First-principles data

slab of orthorhombic Hf0.5Zr0.5O2 between the (001) faces of two tungsten electrodes, with a further 6.0 O atoms per square nanometre, N on O's site (in the electrode's outer plane that the polarization points towards; nearest its centre are N at 0.0 Å, W at 1.9 Å and W at 1.9 Å) in a stack
functional: PBEsol on r2SCAN geometries
remark: atoms' shifts narrowly missed their lab check; one small model of the interface; the stack has a lower, rebuilt form; includes a wider rearrangement of the stack; atoms move off their sites
defect-induced W 4f BE shift in the initial-state approximation (one atom, 3.5 Å from the defect center): 0.07 eV
defect-induced Zr 3d BE shift in the initial-state approximation (one atom, 3.5 Å from the defect center): 0.26 eV
initial-state contribution to the defect-induced W 4f binding-energy shift ΔEB of an individual atom 3.6 Å from the defect center (algebraically 3rd highest of 3 distinct shifts at that distance): -0.02 eV
W 4f initial-state CLS induced by the defect, mean over 2 atoms at a distance of 3.6 Å from the defect centre, 2nd highest in value among 3 atom classes at that distance: 0.07 eV
initial-state W 4f BE shift due to the defect for the atom with the highest of 3 distinct values 3.6 Å from its center: 0.13 eV
defect-induced O 1s BE shift in the initial-state approximation (one atom, 3.6 Å from the defect center): 0.34 eV